Computed values

When conduction-band electrons in monoclinic La2O2(O2) (No. 12) is calculated with r²SCAN + spin-orbit coupling, the thermoelectric power at 600 K and a carrier density of 1e+18 cm⁻³ is -730 uV/K, the thermoelectric power at 600 K and a carrier density of 1e+19 cm⁻³ is -532 uV/K, the thermoelectric power at 600 K and a carrier density of 1e+20 cm⁻³ is -336 uV/K and the thermoelectric power at 600 K and a carrier density of 1e+21 cm⁻³ is -156 uV/K.
When conduction-band electrons in orthorhombic RbAsO2 (No. 57) is calculated with r²SCAN + spin-orbit coupling, the thermoelectric power at 600 K and a carrier density of 1e+18 cm⁻³ is -796 uV/K, the thermoelectric power at 600 K and a carrier density of 1e+19 cm⁻³ is -598 uV/K, the thermoelectric power at 600 K and a carrier density of 1e+20 cm⁻³ is -400 uV/K and the thermoelectric power at 600 K and a carrier density of 1e+21 cm⁻³ is -203 uV/K.
When holes in PrBi2O4Br (P4/mmm) is calculated with HSE, the thermoelectric power at 600 K and a carrier density of 1e+18 cm⁻³ is 669 uV/K, the thermoelectric power at 600 K and a carrier density of 1e+19 cm⁻³ is 471 uV/K, the thermoelectric power at 600 K and a carrier density of 1e+20 cm⁻³ is 278 uV/K and the thermoelectric power at 600 K and a carrier density of 1e+21 cm⁻³ is 119 uV/K.
We ran HSE06 + spin-orbit coupling on holes in Sr4Ta2O9 (P63/m) (remark: The holes are so heavy that they may hop rather than move in bands, which the calculation assumes) and found that its thermoelectric power at 600 K and a carrier density of 1e+18 cm⁻³ is 800 uV/K, its thermoelectric power at 600 K and a carrier density of 1e+19 cm⁻³ is 602 uV/K, its thermoelectric power at 600 K and a carrier density of 1e+20 cm⁻³ is 403 uV/K and its thermoelectric power at 600 K and a carrier density of 1e+21 cm⁻³ is 204 uV/K.
We ran HSE06 + spin-orbit coupling on valence-band holes in orthorhombic In2Te2S (No. 44) and found that its thermoelectric power at 600 K and a carrier density of 1e+18 cm⁻³ is 544 uV/K, its thermoelectric power at 600 K and a carrier density of 1e+19 cm⁻³ is 351 uV/K, its thermoelectric power at 600 K and a carrier density of 1e+20 cm⁻³ is 192 uV/K and its thermoelectric power at 600 K and a carrier density of 1e+21 cm⁻³ is 95 uV/K.
We ran HSE06 + spin-orbit coupling on valence-band holes in rhombohedral Ta2Mo2O11 (No. 166) and found that its thermoelectric power at 600 K and a carrier density of 1e+18 cm⁻³ is 826 uV/K, its thermoelectric power at 600 K and a carrier density of 1e+19 cm⁻³ is 628 uV/K, its thermoelectric power at 600 K and a carrier density of 1e+20 cm⁻³ is 430 uV/K and its thermoelectric power at 600 K and a carrier density of 1e+21 cm⁻³ is 231 uV/K.
When conduction-band electrons in monoclinic Sn3SeS3 (No. 11) is calculated with HSE06 + spin-orbit coupling, the thermoelectric power at 600 K and a carrier density of 1e+18 cm⁻³ is 4 uV/K, the thermoelectric power at 600 K and a carrier density of 1e+19 cm⁻³ is -193 uV/K, the thermoelectric power at 600 K and a carrier density of 1e+20 cm⁻³ is -190 uV/K and the thermoelectric power at 600 K and a carrier density of 1e+21 cm⁻³ is -94 uV/K.
When conduction-band electrons in cubic Ba2DyNbO6 (No. 225) is calculated with r²SCAN + spin-orbit coupling, the thermoelectric power at 600 K and a carrier density of 1e+18 cm⁻³ is -736 uV/K, the thermoelectric power at 600 K and a carrier density of 1e+19 cm⁻³ is -537 uV/K, the thermoelectric power at 600 K and a carrier density of 1e+20 cm⁻³ is -339 uV/K and the thermoelectric power at 600 K and a carrier density of 1e+21 cm⁻³ is -146 uV/K.
When conduction-band electrons in tetragonal YCu2ScO2Se2 (No. 99) is calculated with r²SCAN + spin-orbit coupling (remark: The undoped crystal's own electrons and holes change the coefficient by 10 μV/K or more up to 10¹⁸ per cm³ at 900 K, and the second set's often at heavier doping and lower temperature too. Those values hang on the gap, and on giving electrons and holes the same relaxation time. r2SCAN usually makes a gap too narrow. HSE06 gives these bands a gap of 2.10 eV), the thermoelectric power at 600 K and a carrier density of 1e+18 cm⁻³ is -648 uV/K, the thermoelectric power at 600 K and a carrier density of 1e+19 cm⁻³ is -450 uV/K, the thermoelectric power at 600 K and a carrier density of 1e+20 cm⁻³ is -253 uV/K and the thermoelectric power at 600 K and a carrier density of 1e+21 cm⁻³ is -79 uV/K.
We ran r²SCAN + spin-orbit coupling on valence-band holes in triclinic AsS2 (No. 2) and found that its thermoelectric power at 600 K and a carrier density of 1e+18 cm⁻³ is 719 uV/K, its thermoelectric power at 600 K and a carrier density of 1e+19 cm⁻³ is 521 uV/K, its thermoelectric power at 600 K and a carrier density of 1e+20 cm⁻³ is 324 uV/K and its thermoelectric power at 600 K and a carrier density of 1e+21 cm⁻³ is 137 uV/K.
We ran HSE06 + spin-orbit coupling on conduction-band electrons in tetragonal NaAuF4 (No. 140) and found that its thermoelectric power at 600 K and a carrier density of 1e+18 cm⁻³ is -808 uV/K, its thermoelectric power at 600 K and a carrier density of 1e+19 cm⁻³ is -610 uV/K, its thermoelectric power at 600 K and a carrier density of 1e+20 cm⁻³ is -412 uV/K and its thermoelectric power at 600 K and a carrier density of 1e+21 cm⁻³ is -214 uV/K.
We ran r²SCAN + spin-orbit coupling on valence-band holes in monoclinic SrSi7N10 (No. 7) and found that its thermoelectric power at 600 K and a carrier density of 1e+18 cm⁻³ is 724 uV/K, its thermoelectric power at 600 K and a carrier density of 1e+19 cm⁻³ is 526 uV/K, its thermoelectric power at 600 K and a carrier density of 1e+20 cm⁻³ is 329 uV/K and its thermoelectric power at 600 K and a carrier density of 1e+21 cm⁻³ is 141 uV/K.
When conduction-band electrons in rhombohedral CdInPS (No. 160) is calculated with HSE06 + spin-orbit coupling, the thermoelectric power at 600 K and a carrier density of 1e+18 cm⁻³ is -320 uV/K, the thermoelectric power at 600 K and a carrier density of 1e+19 cm⁻³ is -144 uV/K and the thermoelectric power at 600 K and a carrier density of 1e+20 cm⁻³ is -45 uV/K.
When conduction-band electrons in tetragonal Ag3SbSe4 (No. 121) is calculated with r²SCAN + spin-orbit coupling (remark: The undoped crystal's own electrons and holes change the coefficient by 10 μV/K or more up to 10¹⁸ per cm³ at 300 K, up to 10¹⁹ at 600 K and up to 10²⁰ at 900 K, and the second set's often at heavier doping and lower temperature too. Those values hang on the gap, and on giving electrons and holes the same relaxation time. r2SCAN can close a real gap. HSE06 gives these bands a gap of 0.45 eV), the thermoelectric power at 600 K and a carrier density of 1e+18 cm⁻³ is -55 uV/K, the thermoelectric power at 600 K and a carrier density of 1e+19 cm⁻³ is -95 uV/K and the thermoelectric power at 600 K and a carrier density of 1e+20 cm⁻³ is -111 uV/K.
We ran r²SCAN + spin-orbit coupling on holes in AgAlTe2 (I-42d) and found that its thermoelectric power at 600 K and a carrier density of 1e+18 cm⁻³ is 561 uV/K, its thermoelectric power at 600 K and a carrier density of 1e+19 cm⁻³ is 367 uV/K, its thermoelectric power at 600 K and a carrier density of 1e+20 cm⁻³ is 199 uV/K and its thermoelectric power at 600 K and a carrier density of 1e+21 cm⁻³ is 80 uV/K.
We ran r²SCAN + spin-orbit coupling on electrons in BiMg2O2(PO4) (Cmcm) and found that its thermoelectric power at 600 K and a carrier density of 1e+18 cm⁻³ is -671 uV/K, its thermoelectric power at 600 K and a carrier density of 1e+19 cm⁻³ is -472 uV/K, its thermoelectric power at 600 K and a carrier density of 1e+20 cm⁻³ is -274 uV/K and its thermoelectric power at 600 K and a carrier density of 1e+21 cm⁻³ is -84 uV/K.
When electrons in Zn4P6N12Se (I-43m) is calculated with r²SCAN + spin-orbit coupling, the thermoelectric power at 600 K and a carrier density of 1e+18 cm⁻³ is -559 uV/K, the thermoelectric power at 600 K and a carrier density of 1e+19 cm⁻³ is -362 uV/K, the thermoelectric power at 600 K and a carrier density of 1e+20 cm⁻³ is -180 uV/K and the thermoelectric power at 600 K and a carrier density of 1e+21 cm⁻³ is -90 uV/K.
We ran HSE06 + spin-orbit coupling on holes in Ba2CdUO6 (Fm-3m) and found that its thermoelectric power at 600 K and a carrier density of 1e+18 cm⁻³ is 735 uV/K, its thermoelectric power at 600 K and a carrier density of 1e+19 cm⁻³ is 537 uV/K, its thermoelectric power at 600 K and a carrier density of 1e+20 cm⁻³ is 341 uV/K and its thermoelectric power at 600 K and a carrier density of 1e+21 cm⁻³ is 159 uV/K.
We ran r²SCAN + spin-orbit coupling on conduction-band electrons in cubic Mg6SiO8 (No. 225) and found that its thermoelectric power at 600 K and a carrier density of 1e+18 cm⁻³ is -464 uV/K, its thermoelectric power at 600 K and a carrier density of 1e+19 cm⁻³ is -270 uV/K and its thermoelectric power at 600 K and a carrier density of 1e+20 cm⁻³ is -104 uV/K.
When conduction-band electrons in triclinic BaAu2SnSe3S (No. 1) is calculated with HSE06 + spin-orbit coupling, the thermoelectric power at 600 K and a carrier density of 1e+18 cm⁻³ is -527 uV/K, the thermoelectric power at 600 K and a carrier density of 1e+19 cm⁻³ is -335 uV/K, the thermoelectric power at 600 K and a carrier density of 1e+20 cm⁻³ is -179 uV/K and the thermoelectric power at 600 K and a carrier density of 1e+21 cm⁻³ is -82 uV/K.
We ran r²SCAN + spin-orbit coupling on valence-band holes in rhombohedral Zn3Al2Te6 (No. 146) and found that its thermoelectric power at 600 K and a carrier density of 1e+18 cm⁻³ is 605 uV/K, its thermoelectric power at 600 K and a carrier density of 1e+19 cm⁻³ is 407 uV/K, its thermoelectric power at 600 K and a carrier density of 1e+20 cm⁻³ is 215 uV/K and its thermoelectric power at 600 K and a carrier density of 1e+21 cm⁻³ is 66 uV/K.
We ran r²SCAN + spin-orbit coupling on valence-band holes in trigonal WSeS (No. 164) (remark: The undoped crystal's own electrons and holes change the coefficient by 10 μV/K or more up to 10¹⁸ per cm³ at 900 K, and the second set's often at heavier doping and lower temperature too. Those values hang on the gap, and on giving electrons and holes the same relaxation time. r2SCAN usually makes a gap too narrow. HSE06 gives these bands a gap of 1.33 eV) and found that its thermoelectric power at 600 K and a carrier density of 1e+18 cm⁻³ is 551 uV/K, its thermoelectric power at 600 K and a carrier density of 1e+19 cm⁻³ is 354 uV/K, its thermoelectric power at 600 K and a carrier density of 1e+20 cm⁻³ is 168 uV/K and its thermoelectric power at 600 K and a carrier density of 1e+21 cm⁻³ is 61 uV/K.
When conduction-band electrons in rhombohedral As2Te2S (No. 166) is calculated with HSE06 + spin-orbit coupling, the thermoelectric power at 600 K and a carrier density of 1e+18 cm⁻³ is -416 uV/K, the thermoelectric power at 600 K and a carrier density of 1e+19 cm⁻³ is -244 uV/K, the thermoelectric power at 600 K and a carrier density of 1e+20 cm⁻³ is -138 uV/K and the thermoelectric power at 600 K and a carrier density of 1e+21 cm⁻³ is -89 uV/K.
When valence-band holes in rhombohedral Ba6Sc2W3O18 (No. 166) is calculated with HSE06 + spin-orbit coupling, the thermoelectric power at 600 K and a carrier density of 1e+18 cm⁻³ is 837 uV/K, the thermoelectric power at 600 K and a carrier density of 1e+19 cm⁻³ is 638 uV/K, the thermoelectric power at 600 K and a carrier density of 1e+20 cm⁻³ is 440 uV/K and the thermoelectric power at 600 K and a carrier density of 1e+21 cm⁻³ is 242 uV/K.
We ran r²SCAN + spin-orbit coupling on valence-band holes in tetragonal MgZnSnSe4 (No. 82) and found that its thermoelectric power at 600 K and a carrier density of 1e+18 cm⁻³ is 651 uV/K, its thermoelectric power at 600 K and a carrier density of 1e+19 cm⁻³ is 454 uV/K, its thermoelectric power at 600 K and a carrier density of 1e+20 cm⁻³ is 268 uV/K and its thermoelectric power at 600 K and a carrier density of 1e+21 cm⁻³ is 120 uV/K.
We ran HSE06 + spin-orbit coupling on conduction-band electrons in triclinic C16H12Ag2N8 (No. 2) (remark: The electrons are so heavy that they may hop rather than move in bands, which the calculation assumes) and found that its thermoelectric power at 600 K and a carrier density of 1e+18 cm⁻³ is -701 uV/K, its thermoelectric power at 600 K and a carrier density of 1e+19 cm⁻³ is -503 uV/K, its thermoelectric power at 600 K and a carrier density of 1e+20 cm⁻³ is -303 uV/K and its thermoelectric power at 600 K and a carrier density of 1e+21 cm⁻³ is -91 uV/K.
When holes in Ca5Mo2N7 (P-1) is calculated with r²SCAN + spin-orbit coupling (remark: The undoped crystal's own electrons and holes change the coefficient by 10 μV/K or more up to 10¹⁸ per cm³ at 900 K, and the second set's often at heavier doping and lower temperature too. Those values hang on the gap, and on giving electrons and holes the same relaxation time. r2SCAN usually makes a gap too narrow. HSE06 gives these bands a gap of 2.20 eV; The holes are so heavy that they may hop rather than move in bands, which the calculation assumes), the thermoelectric power at 600 K and a carrier density of 1e+18 cm⁻³ is 706 uV/K, the thermoelectric power at 600 K and a carrier density of 1e+19 cm⁻³ is 507 uV/K, the thermoelectric power at 600 K and a carrier density of 1e+20 cm⁻³ is 307 uV/K and the thermoelectric power at 600 K and a carrier density of 1e+21 cm⁻³ is 94 uV/K.
We ran HSE06 + spin-orbit coupling on conduction-band electrons in tetragonal Al2SiSe (No. 122) and found that its thermoelectric power at 600 K and a carrier density of 1e+18 cm⁻³ is -547 uV/K, its thermoelectric power at 600 K and a carrier density of 1e+19 cm⁻³ is -351 uV/K, its thermoelectric power at 600 K and a carrier density of 1e+20 cm⁻³ is -175 uV/K and its thermoelectric power at 600 K and a carrier density of 1e+21 cm⁻³ is -57 uV/K.
We ran r²SCAN + spin-orbit coupling on conduction-band electrons in monoclinic HgMoO4 (No. 15) and found that its thermoelectric power at 600 K and a carrier density of 1e+18 cm⁻³ is -719 uV/K, its thermoelectric power at 600 K and a carrier density of 1e+19 cm⁻³ is -521 uV/K, its thermoelectric power at 600 K and a carrier density of 1e+20 cm⁻³ is -327 uV/K and its thermoelectric power at 600 K and a carrier density of 1e+21 cm⁻³ is -155 uV/K.
When valence-band holes in orthorhombic Al2O3 (No. 60) is calculated with HSE06 + spin-orbit coupling, the thermoelectric power at 600 K and a carrier density of 1e+18 cm⁻³ is 787 uV/K, the thermoelectric power at 600 K and a carrier density of 1e+19 cm⁻³ is 589 uV/K, the thermoelectric power at 600 K and a carrier density of 1e+20 cm⁻³ is 394 uV/K and the thermoelectric power at 600 K and a carrier density of 1e+21 cm⁻³ is 223 uV/K.
When electrons in KSnAs (P63mc) is calculated with HSE06 + spin-orbit coupling, the thermoelectric power at 600 K and a carrier density of 1e+18 cm⁻³ is -384 uV/K, the thermoelectric power at 600 K and a carrier density of 1e+19 cm⁻³ is -236 uV/K, the thermoelectric power at 600 K and a carrier density of 1e+20 cm⁻³ is -173 uV/K and the thermoelectric power at 600 K and a carrier density of 1e+21 cm⁻³ is -73 uV/K.
When holes in ScInS2 (R-3m) is calculated with r²SCAN + spin-orbit coupling (remark: The undoped crystal's own electrons and holes change the coefficient by 10 μV/K or more up to 10¹⁸ per cm³ at 600 K and up to 10¹⁹ at 900 K, and the second set's often at heavier doping and lower temperature too. Those values hang on the gap, and on giving electrons and holes the same relaxation time. r2SCAN usually makes a gap too narrow. HSE06 gives these bands a gap of 0.82 eV), the thermoelectric power at 600 K and a carrier density of 1e+18 cm⁻³ is 450 uV/K, the thermoelectric power at 600 K and a carrier density of 1e+19 cm⁻³ is 272 uV/K and the thermoelectric power at 600 K and a carrier density of 1e+20 cm⁻³ is 106 uV/K.